We ran GGA-PBEsol on Si substituting for Bi (next to 6 Cu) in AuCu5Sn4Bi2 [P3m1] (1 in 6) and found that its energy of substitution is 0.21 eV.
When a P_N center (site 3 of 3) in Ga2NAs [Pm] (substitution level 1/6) is calculated with SevenNet-0 (machine-learned potential) (remark: doubtful: the reference from which the result counts may be unsound), the energy of substitution is -0.73 eV.
When a Ba_K center in potassium tritelluride [Pnma] (substitution level 1/16) is calculated with r²SCAN+D3(BJ), the energy of substitution is -1.46 eV.
When Ge substituting for Si in CaRuPtSi2 [I-4m2] (1 in 10) is calculated with GGA-PBEsol, the energy of substitution is 0.53 eV.
We ran GGA-PBEsol on Rb substituting for Ba in Ruddlesden-Popper Ba2ZrO4 [I4/mmm] (1 in 10) and found that its energy of substitution is 4.14 eV.
We ran HSE06 on a Mg_Cu center (next to 3 Ga and 6 La) in LaCuGa [P31m] (substitution level 1/18) and found that its energy of substitution is 0.89 eV.
We ran LDA on Pb substituting for Sc in Y2ScAlO6 [R-3] (1 in 4) (remark: doubtful: it includes the strain energy of another functional's geometry) and found that its energy of substitution is 8.93 eV.
We ran PET-OMAD-S (machine-learned potential) on an Ag_Te center (next to 3 As) in Ge2As2Te5 [P-3m1] (substitution level 1/20) (remark: doubtful: it includes the strain energy of another functional's geometry) and found that its energy of substitution is 0.77 eV.
When an Ag_Bi center in Bi2Si3O9 [P63/m] (substitution level 1/4) is calculated with r²SCAN+D3(BJ)-ATM, the energy of substitution is 5.73 eV.
We ran SevenNet-l3i5 (machine-learned potential) on an O_F center (next to 1 Na and 2 Y) in ordered Na0.5Li0.5YF4 [Cmcm] (substitution level 1/16) and found that its energy of substitution is 4.18 eV.
We ran LDA on a Be_Ga center (next to 1 As, 2 P and 1 Sb) in Ga3PAsSb [Pmn21] (substitution level 1/12) (remark: doubtful: it includes the strain energy of another functional's geometry) and found that its energy of substitution is 0.41 eV.
When Li substituting for In in thortveitite-type In2Ge2O7 [C2/m] (1 in 6) is calculated with GGA-PBEsol, the energy of substitution is 3.94 eV.
We ran r²SCAN+D3(BJ)-ATM on a Ti_Al center in D0c Pt3Al (substitution level 1/8) and found that its energy of substitution is -0.84 eV.
We ran HSE06 on a Fe_Si center in Co2HfSi2 [I4/mmm] (substitution level 1/10) (remark: doubtful: it includes the strain energy of another functional's geometry) and found that its energy of substitution is 4.19 eV.
We ran LDA on Hg substituting for Al (site 2 of 2) in GaAl3N4 [P-4m2] (1 in 24) (remark: doubtful: it includes the strain energy of another functional's geometry) and found that its energy of substitution is 7.12 eV.
When a W_Zr center (site 1 of 2) in ordered Hf0.2Zr0.8C [C2/m] (substitution level 1/12) is calculated with TM (remark: doubtful: it includes the strain energy of another functional's geometry), the energy of substitution is 1.72 eV.
We ran vdW-DF2 on a Cu_Zn center (site 4 of 4) in Hg3Zn4Te7 [Cm] (substitution level 1/12) (remark: doubtful: it includes the strain energy of another functional's geometry) and found that its energy of substitution is 0.96 eV.
We ran rMS-RPBEl on a Te_S center (5-fold site) in Sc3S4 [P-1] (substitution level 1/16) (remark: doubtful: it includes the strain energy of another functional's geometry) and found that its energy of substitution is 1.67 eV.
When a Ba_K center in Rb2KNbO4 [I-42m] (substitution level 1/4) is calculated with PET-OMat-S+D3(BJ) (machine-learned potential), the energy of substitution is -1.09 eV.
When a Ge_Bi center in SrBi2O6 [P-31m] (substitution level 1/6) is calculated with r²SCAN+D3(BJ)-ATM, the energy of substitution is -0.76 eV.
We ran r²SCAN on a La_Zr center in scheelite-type zirconium silicate (substitution level 1/4) and found that its energy of substitution is 3.28 eV.
When a Mo_Au center in A15 Nb3Au (substitution level 1/8) is calculated with PET-OMat-S (machine-learned potential), the energy of substitution is 0.21 eV.
We ran GGA-PBEsol on a Sb_V center in B2 VRu (substitution level 1/16) and found that its energy of substitution is 0.54 eV.
When a Pb_Mg center in BaCa4Mg [P4/mmm] (substitution level 1/4) is calculated with r²SCAN, the energy of substitution is -1.55 eV.
When an In_Ga center (5-fold site) in La2Au4ZnGa3 [P-4m2] (substitution level 1/12) is calculated with GGA-PBEsol, the energy of substitution is 0.38 eV.
When a Zn_Cd center (site 3 of 3) in MgCd6Te7 [Cm] (substitution level 1/12) is calculated with MACE-MPA-0 (machine-learned potential), the energy of substitution is 0.06 eV.
We ran r²SCAN on a Sr_La center (site 1 of 2) in cubic lanthanum oxide (substitution level 1/16) and found that its energy of substitution is 4.16 eV.
We ran PET-OMat-S (machine-learned potential) on a Hg_Al center in PtPdAl [Pnma] (substitution level 1/8) and found that its energy of substitution is 2.79 eV.
When Zn substituting for Pd in L12 TiPd3 [Pm-3m] (1 in 24) is calculated with LDA (remark: doubtful: it includes the strain energy of another functional's geometry), the energy of substitution is 1.11 eV.
We ran rVV10 on Sb substituting for Al in RuAl2 [I4/mmm] (1 in 32) (remark: doubtful: it includes the strain energy of another functional's geometry) and found that its energy of substitution is 2.35 eV.
We ran GGA-PBEsol on a Si_Ga center (next to 6 Mg and 3 Sc) in MgScGa [P31m] (substitution level 1/9) and found that its energy of substitution is 0.10 eV.
When a W_Ta center in TiTaRuCo [Pmmm] (substitution level 1/8) is calculated with GGA-PBEsol, the energy of substitution is 1.01 eV.